{"formula": "C adatom overlayer on Si-terminated MoSi2(112) (tetragonal phase)", "case": "in-plane cell area 1.24 nm²", "xc": "r²SCAN+rVV10//rev-vdW-DF2", "remark": "not checked against measurements; the surface itself rearranges; may be far too high, as forms that rebuild the surface were set aside", "E_f per adsorbate at 7.3 nm⁻² (average, referenced to CH4(g) and H2(g)) [eV]": 2.55, "E_f per adsorbate at 8.9 nm⁻² (average, referenced to CH4(g) and H2(g)) [eV]": 2.58}
{"formula": "amorphous HfO2 with 6.7 OH per nm²", "case": "reaction C2H5O* + H2O → EtOH + OH* at a full inhibitor layer of ethanol (bound by EtOH + OH* → C2H5O* + H2O; 5.9 per nm²), 1.19 nm² cell, gas at 10 Pa", "xc": "transition-state theory on optB88-vdW//r²SCAN+rVV10", "remark": "r2SCAN+rVV10 missed its lab check on layers' densities and losses; one patch of a glass that a learned potential made; the reference surface relaxed to a lower form", "log₁₀ of the net reaction rate per surface site (s⁻¹) at 150 °C, side reactions ignored": 2.9, "log₁₀ of the net reaction rate per surface site (s⁻¹) at 250 °C, side reactions ignored": 3.5, "log₁₀ of the net reaction rate per surface site (s⁻¹) at 350 °C, side reactions ignored": 3.5, "log₁₀ of the net reaction rate per surface site (s⁻¹) at 450 °C, side reactions ignored": 3.3}
{"formula": "a-InGaZnO (In:Ga:Zn = 1:3:2)", "case": "O atom (bonded to 1 Ga and 2 Zn at 1.84 to 1.95 Å), quenched structure 5, no defects", "xc": "r²SCAN with semicore states", "remark": "such values missed their lab check; a learned potential made the glass", "¹⁷O C_Q [MHz]": 3.81}
{"formula": "amorphous SiO2 with 4.1 OH per nm²", "case": "reaction C3H9Si* + H2 → C3H10Si + H* at a full inhibitor layer of (dimethylamino)trimethylsilane (bound by SiMe3(NMe2) + H* → SiC3H9* + C2H7N; 2.8 per nm²), 1.45 nm² cell", "xc": "ωB97M-V//r²SCAN+rVV10", "remark": "r2SCAN+rVV10 missed its lab check on layers' densities and losses; one patch of a glass that a learned potential made; the slab has a lower form", "activation energy from the adsorbed state [eV]": 2.63, "transition-state level, with the zero of energy at the separated reactants [eV]": 2.59, "E(adsorbed products) − E(separated reactants) [eV]": 0.83, "reaction energy from the separated reactants to the separated products [eV]": 1.29, "by-product desorption energy [eV]": 0.46}
{"formula": "S vacancy in free-standing monolayer 2H-WS2 under 2% biaxial tensile strain", "xc": "HSE06", "remark": "not checked against measurements", "charge-neutral formation energy, α-S reference [eV]": 3.41, "ΔEf, neutral charge state, W-rich conditions [eV]": 2.06, "ΔEf, neutral charge state, S-rich conditions [eV]": 3.41}
{"formula": "beta-silicon nitride", "case": "boron–phosphorus defect pair (B_{Si}–P_{Si}), q = 0, point group C1", "xc": "PBEsol at r²SCAN's lattice", "interatomic distance d_P–N from the defect P, averaged over 4 adjacent N atoms [Å]": 1.668, "interatomic distance d_B–N from the defect B, averaged over 3 adjacent N atoms [Å]": 1.584}
{"formula": "a-InGaZnO4 (low density, 4.75 g/cc)", "case": "Ga atom (neighbours O at 1.80, 1.81, 1.84 and 1.88 Å; nearest metal In at 2.99 Å; 2.21 Å from the defect) at an O vacancy (charge +2; the missing O was bonded to 3 In and 1 Ga; nearest metals In at 2.0 Å, Ga at 2.2 Å, In at 2.4 Å, In at 2.8 Å and Zn at 3.5 Å)", "xc": "r2SCAN", "remark": "such values missed their lab check; a learned potential made the glass", "⁷¹Ga quadrupolar coupling constant C_Q [MHz]": 11.7, "EFG tensor asymmetry": 0.67}
{"formula": "wz-Al0.67Sc0.33N with a cation-site La concentration of 8.33%", "case": "(0001) film, equibiaxial strain +2%, one SQS realization (Al28Sc16La4N48), single polarization domain", "xc": "PBEsol", "remark": "not checked against measurements", "stiffness matrix element C11 [GPa]": 230, "stiffness matrix element C12 [GPa]": 127, "stiffness matrix element C13 [GPa]": 122, "stiffness matrix element C33 [GPa]": 159, "stiffness matrix element C44 [GPa]": 88}
{"formula": "gas-phase reaction B(NH2)2(NMe2) → B(NH2)2 + NMe2", "xc": "a collision-limit estimate on PBE0-D3(BJ)", "remark": "not checked against measurements", "upper-limit estimate of log10(k∞ / s⁻¹) at T = 200 °C": -29.9, "upper-limit estimate of log10(k∞ / s⁻¹) at T = 300 °C": -21.4, "upper-limit estimate of log10(k∞ / s⁻¹) at T = 400 °C": -15.3}
{"formula": "In-Zn-O in the amorphous phase (In:Zn at. ratio 1:2)", "case": "O atom (neighbours Zn at 1.98 Å (which has 4 O), Zn at 2.01 Å (4 O), In at 2.15 Å (5 O), In at 2.33 Å (4 O); 3.18 Å from the defect) at an O vacancy (charge +1; the missing O was bonded to 1 In and 3 Zn; nearest metals Zn at 1.9 Å, Zn at 2.5 Å, In at 2.5 Å, Zn at 2.7 Å and Zn at 3.0 Å)", "xc": "r2SCAN", "remark": "a learned potential made the glass; this form is never the stable one in HSE06", "s-channel spin population in the atom's projector augmented-wave sphere [electrons]": 0.009, "atomic p spin population (PAW sphere) [electrons]": 0.095}
{"formula": "gas-phase dissociative ionization e⁻ + SnH3(SMe) → SnH2(SMe) + H⁺ + 2 e⁻", "xc": "r²SCAN-D4//ωB97X-D3(BJ)", "remark": "not checked against measurements", "0 K thermochemical limit for the reaction [eV]": 16.54}
{"formula": "aqueous half-reaction [Fe(OH)(H2O)5]²⁺ + H⁺ + e⁻ ⇌ [Fe(H2O)6]²⁺", "xc": "PBE0-D3(BJ)/SMD//B3LYP-D4 with no outer waters", "remark": "the same calculation in ωB97M-V/SMD missed its lab check; the method's mean absolute error on like measurements is 0.38 V", "standard reduction potential vs. SHE [V]": 1.29}
{"formula": "gas-phase reaction TaEtF4 → TaHF4 + C2H4", "xc": "ωB97M-V//PBE0-D3(BJ)", "remark": "not checked against measurements", "one-step enthalpic barrier at 298 K [kJ/mol]": 140.4, "single-step barrier height in Gibbs free energy at 298 K and 1 bar [kJ/mol]": 146, "single-step barrier height in Gibbs free energy at 500 K and 1 bar [kJ/mol]": 149, "single-step barrier height in Gibbs free energy at 700 K and 1 bar [kJ/mol]": 152}
{"formula": "wurtzite-type AlN with strontium substituted on 25% and zirconium on 25% of the cation sites", "case": "0 GPa, Al24Sr12Zr12N48 quasirandom supercell, single configuration", "xc": "r²SCAN+rVV10", "static relative permittivity εr normal to c at constant strain": 12.84, "κ33 (static, fixed strain)": 15.96}
{"formula": "isolated Mo adatom on W(211)", "xc": "PBEsol", "remark": "the same calculation in r2SCAN+rVV10 missed its lab check on metal adatoms", "adsorption energy referenced to the isolated gas-phase atom (negative if bound) [eV]": -6.675}
{"formula": "hydrogen-passivated silicon (110) surface outside the reaction site", "case": "reaction SiH2(g) → SiH2* (addition to dangling bonds; the Si atom bridges the two sites) at two bonded surface atoms (bare Si and bare Si), A = 1.25 nm² per surface cell", "xc": "rev-vdW-DF2//r²SCAN+rVV10", "remark": "not checked against measurements; a structure isn't fully relaxed", "ΔE_rxn from the separated reactants to the product [eV]": -3.10}
{"formula": "the aqueous equilibrium [Cu(C2O4)(H2O)4] + C2O4²⁻ ⇌ [Cu(C2O4)2(H2O)]²⁻ + 3 H2O", "case": "ligand, in any protonation state: oxalate", "xc": "r²SCAN-D4/SMD//B3LYP-D4 with no outer waters", "remark": "the same calculation in ωB97M-V/SMD missed its lab check; the method's mean absolute error on like measurements is 8.8 log units", "log10 of the complex formation constant at 25 °C": 15.0}
{"formula": "self-trapped holes (a peroxide at charge +2) in amorphous In-Ga-Zn oxide (In:Ga:Zn = 3:2:1)", "case": "on atoms within a few Å of an O site at the top of the valence band, originally bonded to Zn at 1.90 Å, In at 2.08 Å, In at 2.10 Å, Fermi level at the conduction band minimum, against the perfect film", "xc": "DD-PBE0", "remark": "a learned potential made the glass; not checked against measurements, and a related check on crystals missed; one site in one model", "formation energy at charge +2 [eV]": 3.54}
{"formula": "free-standing α-Al2O3(01-12) slab (corundum, R-3c) with 8 cation layers", "case": "indexed with a = 4.8 Å, b = 4.8 Å, c = 13.0 Å, coverage of 2 H2O per 24 Å² on each surface", "xc": "LDA on r²SCAN+rVV10 geometries", "remark": "not checked against measurements; sensitive to the arrangement of H", "magnitude of the vacuum-level offset between the two faces [eV]": 0.01}
{"formula": "bare (100) face of TiN", "case": "inhibitor layer of acetylacetone (enol) (bound by Hacac → C5H7O2* + ½ H2), 1.78 nm² supercell, coverage of 0.6 molecules/nm²", "xc": "r²SCAN+rVV10", "remark": "its electronic state is in doubt", "work function φ [eV]": 2.72}
{"formula": "the reaction Al(CH3)3Cl* + RuCl3* → Al(CH3)2Cl* + Ru(CH3)Cl3* on Al-terminated RuAl(100)", "xc": "harmonic transition-state theory on optB88-vdW//rev-vdW-DF2", "remark": "the same calculation in rev-vdW-DF2 missed its lab check on barriers; an adsorbate has partly split; a bond is so stretched that an adsorbate may be little more than its pieces; close to its periodic image, so may depend on the cell's size; the barrier may be far too high, as the path may not begin at the reactant's lowest pose; only an estimate, as no saddle converged", "log₁₀(k1/s⁻¹), forward step, per site with θ = 1 for each adsorbed reactant, T = 200 °C": -0.3, "log₁₀(k1/s⁻¹), forward step, per site with θ = 1 for each adsorbed reactant, T = 300 °C": 1.7, "log₁₀(k1/s⁻¹), forward step, per site with θ = 1 for each adsorbed reactant, T = 400 °C": 3.2}
{"formula": "gas-phase dissociation Si(NEt2)(OMe)2⁻ → Si(NEt2)(OMe) + OCH3⁻", "xc": "ωB97M-V//ωB97X-D3(BJ)", "remark": "not checked against measurements", "dissociation energy (T = 0 K) [eV]": 2.55}
{"formula": "silicon carbide (SiC)", "sg": "P63mc", "case": "recoil event initiated on the silicon sublattice, single 67.5 eV recoil event, 4H structure, one of the nonequivalent lattice sites, 4-fold coordinated by C, 192-atom simulation cell, T = 0 K, initial velocity along [0.71 0.07 -0.78 1] at 22° to a nearest-neighbor direction, aimed 0.7 Å wide of the C atom 1.8 Å ahead", "xc": "r²SCAN molecular dynamics", "recoil atom kinetic energy after 36.79 fs [eV]": 0.72, "recoil atom kinetic energy after 55.82 fs [eV]": 0.04, "recoil atom kinetic energy after 82.1 fs [eV]": 1.33, "recoil atom kinetic energy after 123.38 fs [eV]": 1.40, "recoil atom kinetic energy after 183.56 fs [eV]": 0.77, "recoil atom kinetic energy after 277.49 fs [eV]": 0.20}
{"formula": "a-InGaZnO (In:Ga:Zn = 1:1:4)", "case": "O atom (bonded to 4 Zn; to 1 Ga and 3 Zn without the defect; 2.60 Å from the defect) at an O vacancy (charge +2; the missing O was bonded to 1 Ga and 3 Zn; nearest metals Zn at 2.2 Å, Zn at 2.4 Å, Ga at 2.4 Å, Zn at 2.6 Å and Ga at 3.1 Å)", "xc": "r2SCAN", "remark": "such values missed their lab check; a learned potential made the glass; the sign means little, as η is near 1", "¹⁷O C_Q [MHz]": -1.90, "EFG tensor asymmetry": 0.95}